First-principles data

Calculations on F on O's site next to Zr on Al's site in alpha-Al2O3 (R-3c) (charge -1, spin 1/2, about C1 symmetry, nucleus: O with 4 Al at 1.86 to 1.99 Å, 3.27 Å from the atom with the most spin) with HSE06 hybrid DFT yield an isotropic ¹⁷O hyperfine coupling a of -22.2 MHz, an axial ¹⁷O hyperfine coupling b (A∥ = a + 2b) of -2.33 MHz, a quadrupole coupling eQVzz/h of ¹⁷O of 2.38 MHz, a field-gradient asymmetry η of 0.50, a net spin on the atom (in its Voronoi cell) of 0.025 electrons and a net s spin on the atom (in its PAW sphere) of 0.002 electrons.

With PBEsol on HSE06 geometries, we obtain for the La_Hf-S_O associate in baddeleyite-type HfO2 (charge 0, spin 1/2, on the O site with 3 Hf at a mean 2.08 Å, about C1 symmetry, nucleus: O with 3 Hf at 2.06 to 2.24 Å and 1 S at 2.32 Å, 2.32 Å from the atom with the most spin) (remark: this charge is never the stable one) an isotropic ¹⁷O hyperfine coupling a of -39.4 MHz, an axial ¹⁷O hyperfine coupling b (A∥ = a + 2b) of -43.6 MHz, a quadrupole coupling eQVzz/h of ¹⁷O of -3.04 MHz and a net spin on the atom (in its Voronoi cell) of 0.273 electrons.

With DD-PBE0 on HSE06 geometries, we obtain for the Ge_Zr-La_Zr associate in monoclinic ZrO2 (charge 0, spin 1/2, about C1 symmetry, nucleus: O with 3 Zr at 2.06 to 2.14 Å, 2.7 Å from the atom with the most spin) (remark: a lower, rearranged state exists) an isotropic ¹⁷O hyperfine coupling a of -4.65 MHz, an axial ¹⁷O hyperfine coupling b (A∥ = a + 2b) of -3.85 MHz, a quadrupole coupling eQVzz/h of ¹⁷O of -0.56 MHz and a net spin on the atom (in its Voronoi cell) of 0.021 electrons.

With PBEsol on HSE06 geometries, we obtain for Al on Zr's site next to Y on Hf's site in HfZrO4 (Pc) (polar orthorhombic phase, Hf and Zr in alternate (001) planes, charge -1, spin 1/2, about C1 symmetry, nucleus: O with 1 Al at 2.00 Å, 1 Zr at 2.06 Å and 1 Hf at 2.17 Å, 2.47 Å from the atom with the most spin) (remark: this charge is never the stable one) an isotropic ¹⁷O hyperfine coupling a of -18.1 MHz, an axial ¹⁷O hyperfine coupling b (A∥ = a + 2b) of -24.7 MHz, a quadrupole coupling eQVzz/h of ¹⁷O of -1.91 MHz and a net spin on the atom (in its Voronoi cell) of 0.158 electrons.